DFT results

crystal	space group	functional	remark	result
YTh₃As₄	Pm3̄m	r²SCAN	-	energy of formation -1.65 eV per atom
TaMo₂B₂	P4/mbm	r²SCAN	-	volume 11.8 Å³ per atom
Nd₂SiS₅	P2₁/c	HSE	-	volume 22.5 Å³ per atom
SrNi4O8	R-3m	r2SCAN+U+rVV10	-	energy of formation -1.23 eV per atom
BaGdAgTe3	Cmcm	r2SCAN+rVV10	-	elongation of the equilibrium shape 1.06; flatness of the equilibrium shape 1.1; share of the equilibrium shape on its main form of face 38 %; mean surface energy of the equilibrium shape 0.54 J/m²; formation energy of a 5 nm particle -1.339 eV per atom; sphericity of the equilibrium shape 0.907
CuMgInTe3	C222	r2SCAN+rVV10	-	density 5.23 g/cm³; energy above competing phases 18 meV/atom; cohesive energy 3.23 eV/atom
VSCl	Pmmn	r2SCAN+D4	-	energy of formation -1.39 eV per atom
DyWB₄	Pbam	r2SCAN+rVV10	-	volume 10.5 Å³ per atom
(201̄) RbV₅Se₈ surface	C2/m	r²SCAN	-	adsorption energy of H by r2SCAN 0.61 eV
(331) L21 ScPt₂In surface	-	r²SCAN	-	work function 4.32 eV
Tm₂V₃Ge₄	P2₁/c	r²SCAN	4f levels left out	computed band gap 0.00 eV
SrTiGeO₅	P2₁/c	r2SCAN, with faces that a learned potential relaxed and DFT didn't	-	formation energy of a 5 nm particle, from slabs that a learned potential relaxed and DFT didn't -2.738 eV per atom